First-principles data

amorphous form of InGaZnO4, O atom (bonded to 3 In and 1 Zn at 2.07 to 2.18 Å), quenched sample no. 2, free of defects / r2SCAN with semicore states (remark: such values missed their lab check; a learned potential made the glass) / nuclear quadrupole coupling constant C_Q of ¹⁷O: 2.09 MHz